Calculated properties

r2SCAN with HSE06 band edges predicts that a manganese-for-aluminum substitution in ordered In0.5Al0.5P (P-4m2, #115) (optimal growth conditions for doping, Mn at -0.71 eV and Al at -0.98 eV on a chemical-potential scale where the pure elements are 0) (remark: the defect may not keep this charge in a larger cell; not checked against measurements) has an energy of formation for net charge +2 with the electron chemical potential at the VBM of 1.11 eV.

optB88-vdW//rev-vdW-DF2 predicts that the surface reaction CH2C(C)CH* → CH2CC* + CH* on η2 CuAl(001) (Al/Cu termination, b < c < a setting) (remark: not checked against measurements) has a reaction energy with each species adsorbed separately of -0.14 eV.

PBEsol + non-self-consistent spin-orbit coupling on rescaled r2SCAN geometries predicts that an isolated 2.83 nm thick (001) slab of Os2Al3 (I4/mmm, #139) ([010] transport at 300 K, 20 atomic layers, two Al-terminated surfaces with an as-cut outer Al–Os interlayer distance of 1.26 Å) (remark: not checked against measurements) has a ballistic-limit G/W of 19.9 G₀/nm, an area-specific ballistic conductance G_bal/A of 0.545 ×10¹⁵ S/m², a ratio of ballistic conductance per cross-sectional area to that of the bulk of 0.964 and a CRTA conductivity divided by the bulk value at identical τ of 1.09.

HSE06 on r2SCAN+rVV10 geometries gives polar orthorhombic (Pca21) ZrO2 with Sn on 6.25% of the cation sites ((111) film at 0% biaxial strain, one quasi-random Zr30Sn2O64 cell, uniform polarization reversal with the polar and spacer layers swapping roles) (remark: not checked against measurements) a polarization reversal barrier of 36.7 meV per formula unit.

rev-vdW-DF2 predicts that the band of the Si-O stretch of OH bonded to Si (2 modes per cell) at the reacting site after the step Hf-O-H* + GaMe3 → Hf-O-GaMe2* + CH4 (earlier: HfCl4 binds at O-H and loses Cl as HCl, then H2O replaces the grafted group's Cl with OH, releasing HCl (three times)) on low-cristobalite SiO2(101) (single-silanol coverage: 4.9 nm⁻²) (supercell cross-section 1.6 nm²) (remark: the product may have lower forms) has a mean bond distance of the stretching bonds of 1.628 angstrom.

r2SCAN on HSE06 geometries predicts that a boron-for-carbon substitution next to a magnesium-for-silicon substitution in 4H-SiC (4H polytype, charge 0, spin 1/2, on the hexagonal site of Si and the quasi-cubic site of C, about C1 symmetry, nucleus: Si with 4 C at 1.86 to 1.89 Å, 1.86 Å from the atom with the most spin, the lower in isotropic coupling's size of 2 such) (remark: this charge is never the stable one; the isotropic part lacks core polarization) has a Si-29 contact hyperfine constant of 22.3 MHz and a silicon-29 dipolar hyperfine coupling constant (A∥ − A_iso)/2 of 0.49 MHz.

HSE06 ΔSCF on r2SCAN geometries gives a nitrogen-for-oxygen substitution next to a titanium-for-hafnium substitution in ordered Hf0.5Zr0.5O2 (Pc, #7) (polar orthorhombic phase, Hf and Zr in alternate (001) planes, charge +3, on the O site with 2 Hf at 2.04 to 2.13 Å and 1 Zr at 2.17 Å, atom: N with 2 O at 1.45 Å, 1 Ti at 1.98 Å and 1 Hf at 2.35 Å, part of the defect) (remark: such values missed their lab check) a ΔEB(N 1s) relative to N_O (q = -1) of 6.55 eV.

LAK on r2SCAN geometries predicts that an O atom (bonded to 1 Ga and 2 Zn; 3.02 Å from the defect) at interstitial H (charge +1; as a hydroxyl; nearest metals Zn at 2.4 Å, Zn at 2.4 Å, Zn at 2.6 Å, Ga at 2.7 Å and Zn at 2.7 Å) in amorphous Ga-Zn oxide (Ga:Zn = 1:1) (remark: such values missed their lab check; a learned potential made the glass; includes a lasting rearrangement of the glass) has a NQCC C_Q for ¹⁷O of 4.63 MHz.

r2SCAN with half a core hole gives an O atom (of a hydroxyl; neighbours In at 2.11 Å (which has 5 O), In at 2.12 Å (6 O); H at 0.973 Å; 0.97 Å from the defect) at interstitial H (charge +1; as a hydroxyl; nearest metals In at 2.7 Å, In at 2.7 Å, In at 2.8 Å, Ga at 3.0 Å and Ga at 3.4 Å) in amorphous indium-gallium oxide (1:1 In:Ga) (remark: such values missed their lab check; a learned potential made the glass) an O K-edge onset energy relative to that of the same atom in the defect-free cell of 2.41 eV and a shift of the intensity-weighted mean energy of the O K-edge absorption vs. the same atom with the defect absent of 1.46 eV.

r2SCAN+rVV10 gives initially clean Al(100) after adsorption of 9.4 Br atoms per nm² (1.27 nm^2 surface supercell) (remark: a rebuilt layer, which a real surface needn't reach) a mean Bader charge of added Br bonded to 1 Al of -0.78 e and a ⟨d(Br–Al)⟩ for added Br bonded to 1 Al of 2.256 angstrom.

PBEsol ΔSCF on r2SCAN+rVV10 geometries predicts that an S atom (in a molecule with no bond to the surface; bonded to H and C) of intact adsorbed PhSH on H/Ru(0001) (1 ML, fcc hollow) (θ = 0.99 nm⁻²) (remark: its lab check passed, but had no case like this; a charge-transfer final state, so the main line may lie higher) has an EB(S 2p3/2) (EF = 0, calibrated to one experimental line) of 163.31 eV.

HSE06-D3(BJ) on r2SCAN+rVV10 geometries predicts that a bilayer of GaSe-type GaInTe2 (Te-Ga-In-Te from the bottom) on GaSe-type GaInTe2 (Te-In-Ga-Te from the bottom) in AbbA AbbA stacking (stacking listed bottom to top, anions in uppercase) (remark: not checked against measurements; sensitive to the layer spacing, which this method didn't relax) has an E_rel (reference: AbbA BccB stacking) of 163.58 meV per unit cell.

PBEsol ΔSCF on r2SCAN+rVV10 geometries predicts that a surface Ti atom (bonded to 5 O, and to N of the adsorbate; 1.6 Å below the adsorbate-free surface's top heavy atom) beside intact adsorbed NH3 on TiO2(001) (anatase, hydroxylated, terminal OH at 4.7 nm⁻²) (θ = 0.78 nm⁻²) (remark: the real surface's full reconstruction is left out; at best metastable, as a reacted form is lower; less sure for a transition metal in a compound) has a titanium 2p3/2 core-electron binding energy shift (ΔCEBE) from the same level in the substrate of -0.03 eV.

DFT (r2SCAN) predicts that Be on Os's site in Os (P63/mmc) (remark: not checked against measurements) has a dissolution energy of Be, referenced to bulk Be of 1.01 eV.

DFT (r2SCAN) predicts that a silicon-for-gallium substitution next to an arsenic-site vacancy in CuAu-I ordered In0.5Ga0.5As (P-4m2, #115) (In and Ga in alternate (001) planes (the real alloy is mostly random), charge 0, atom: Si with 3 As at 2.44 to 2.47 Å, part of the defect) (remark: the vacancy's electrons may be shared out unevenly) has a ground-state Bader charge of Si of 0.61 e.

r2SCAN+rVV10 gives a shorted MIM capacitor with a wurtzite Al0.86B0.14N(0001) dielectric and Ta(111) electrodes (8 cation planes thick, ordered alloy with zigzag chains of the rarer cation, bcc Ta strained to fit the film, single domain, at the interface that the polarization points toward) (remark: not checked against measurements; an electrode reconstructed; an interface reacted) an areal density of contacts between boron in the film and tantalum in the electrode of 1.8 per nm², a shortest B(film)–Ta(electrode) distance of 2.67 angstrom and an average B(film)–Ta(electrode) contact distance of 2.67 angstrom.

DD-PBE0 on HSE06 geometries predicts that Y on Al's site next to a vacancy of Al in wurtzite AlN (P63mc) (charge -1, spin 1, about Cs symmetry, nucleus: Al with 4 N at 1.87 to 1.89 Å, 1.88 Å from the atom with the most spin, mean of 2 alike) has a net spin within the atom's Voronoi cell of 0.005 electrons.

DFT (r2SCAN) gives TiAl (P4/mmm, #123) (L1₀ lattice, pulled along [101], remaining stresses relaxed) (remark: run without spin, though a magnetic state lies lower at the highest stress) a true tensile stress at 13.8% strain of 14.3 GPa, a true tensile stress at 15% strain of 14.3 GPa and a true tensile stress at 17.5% strain of 12.5 GPa.

RPBE//r2SCAN+rVV10 predicts that the etch reaction SrF2(s) + en(g) → SrF2(en)(g) (en = ethylenediamine) of bulk SrF2 (Fm-3m) (remark: only r2SCAN+rVV10 has a lab check's verdict) has a net reaction energy per atom removed of 2.23 eV.

HISS gives the oxygen vacancy with an added fluorine atom near the interface of monoclinic HfO2(001) deposited on amorphous SiO2 (5.9 Å inside the m-HfO2 layer, measured from interface 1) (remark: one site in one model; shallow levels aren't counted) a most stable charge state for EF at the valence band maximum of monoclinic HfO2 of 1 e and a lowest-formation-energy charge state for EF at the conduction band edge of m-HfO2 of -1 e.

hybrid DFT (HSE06) predicts that a Si vacancy near the interface of SiO2 on 4H-SiC(11-20) (0.7 Å into the 4H-SiC from interface 2, at a site bonded to 3 C + 1 O) (remark: one site in one model; a metastable level; the defect moves or rebonds away from this site; includes a wider rearrangement of the stack; its rebonding leaves an atom further out short of a bond; a broken-symmetry spin state; this method missed its lab check) has an E(+1/0) − EV in terms of the 4H-SiC valence band edge of 2.94 eV, a +1/0 transition level below the CBM of 4H-SiC of 0.20 eV, a defect level (+1/0) above EV of a-SiO2 of 5.04 eV, a conduction band minimum of amorphous SiO2 minus the (+1/0) charge transition level of 2.43 eV, an E(0/-1) − EV in terms of the 4H-SiC valence band edge of 1.68 eV and a 0/-1 transition level below the CBM of 4H-SiC of 1.46 eV.

B3LYP-D4/C-PCM with no outer waters gives Ce(C2O4)(OH)(H2O)5⁺ (aq) (square antiprismatic, singlet, ligand bound by 2 carboxyl O; ligand, in any protonation state: oxalate) a shortest Ce–O bond distance to the ligand's carboxyl O of 2.316 angstrom, a longest Ce–O(carboxyl) bond length of 2.323 angstrom, a Ce–OH distance of 2.076 angstrom, a length of the shortest Ce–OH₂ bond of 2.524 angstrom and a longest Ce–OH2 bond length of 2.560 angstrom.

r2SCAN on HSE06 geometries predicts that substitutional platinum next to substitutional selenium in c-Si (+1 charge state, S = 1/2, symmetry close to C1) (remark: sensitive to the k-mesh) has a spin population summed over all Pt atoms of 0.22 electrons, a spin population summed over all Se atoms of 0.01 electrons and a spin population summed over all Si atoms of 0.76 electrons.

RPBE on r2SCAN geometries predicts that a rhodium-for-platinum substitution in PtAl2 (Fm-3m, #225) (remark: not checked against measurements) has a Rh impurity formation energy, referenced to bulk Rh and bulk Pt of 0.69 eV.

ωB97X-D3(BJ) gives an intermediate of the gas-phase ligand exchange V(N(CH3)2)4 + AlH3 → VH(N(CH3)2)3 + AlH2(N(CH3)2) (doublet, old and new bonds simultaneously present) an Al–N separation for the bond created by the reaction of 1.92 angstrom and a Mayer bond order of the Al–N bond formed in the reaction of 0.63.

rev-vdW-DF2//r2SCAN+rVV10 gives acetylacetone (enol) adsorbed on GaAs(110), with one OH on each top Ga and one H on each top As (adsorbed as the whole molecule, 0.74 per square nanometre) (remark: not checked against measurements; the surface is metastable, as it has a lower form) an Ead (negative values indicate attraction to the surface) of -0.75 eV.

hybrid DFT (HSE06) gives an N atom (bonded to 3 Si at 1.66 to 1.83 Å; 3.4 Å from the defect's centre; 2.5 Å into the amorphous Si3N4 from the interface) at an N vacancy (charge +1; 3.2 Å into the amorphous Si3N4 from the interface) in a stack of Si3N4/Si(001) stack (remark: one small model of the interface) a N IAO charge (ground state) of -1.08 e.

r2SCAN on r2SCAN+rVV10 geometries gives a surface O atom (bonded to 2 Ta, and to Zr of the adsorbate; 1.6 Å below the adsorbate-free surface's top heavy atom) beside the adsorbed product of the step O-H* + Zr(NEtMe)4 → O-Zr(NEtMe)3* + HNEtMe on amorphous Ta2O5 with 4.7 OH per nm² (coverage 0.79 per nm²) (remark: one small patch, and a learned potential made the glass; the surface is metastable, as it has a lower form; the product may have lower forms) a Bader charge on O in the ground state of -1.27 e and an O Bader charge (core-hole state, incl. hole charge) of -0.79 e.

PBEsol on rescaled r2SCAN geometries predicts that the V_B–O complex in NbB2 (P6/mmm, #191) (O at a site neighboring 1 B) (remark: not checked against measurements; the real crystal is probably full of vacancies, unlike this ideal one) has an interstitial O–vacancy binding energy without zero-point correction (positive = attractive) of 1.16 eV and a vacancy trap binding energy for the oxygen interstitial (attraction positive, r2SCAN ZPVE included) of 1.21 eV.

RPBE-D3//r2SCAN+rVV10 gives hexafluoroacetylacetone (enol) adsorbed on hydroxylated monoclinic HfO2(001), with 7.6 bridging OH per nm² (adsorbed as the whole molecule, 0.95 per square nanometre) (remark: not checked against measurements; at best metastable, as a reacted form is lower in r2SCAN+rVV10) an Ead (negative values indicate attraction to the surface) of -0.13 eV.

DD-PBE0 on HSE06 geometries predicts that substitutional boron next to substitutional magnesium in diamond (C) (charge +1, spin 1, about C3v symmetry, nucleus: C with 3 C at 1.48 to 1.50 Å and 1 Mg at 1.92 Å, with the most spin, mean of 3 alike) has an A_iso(¹³C) of 34.1 MHz, a b(¹³C) (where A∥ = a + 2b) of 24.5 MHz and a net spin within the atom's Voronoi cell of 0.404 electrons.

r2SCAN+rVV10 predicts that a shorted capacitor of wurtzite Ga0.67Sc0.33N (0001) between Ru-ended RuAl(001) electrodes (8 cation planes thick, ordered alloy with zigzag chains of the rarer cation, CsCl-type RuAl strained to fit the film, single domain, planes counted from the interface that the polarization points away from) (remark: not checked against measurements; an interface reacted) has a DOS at the Fermi level in cation layer 1 of 0.064 per eV per cation, a DOS at the Fermi level in cation layer 2 of 0.0053 per eV per cation, a DOS at the Fermi level in cation layer 3 of 0.00071 per eV per cation, a DOS at the Fermi level in cation layer 4 of 0.00022 per eV per cation, a DOS at the Fermi level in cation layer 5 of 0.00069 per eV per cation and a DOS at the Fermi level in cation layer 6 of 0.0058 per eV per cation.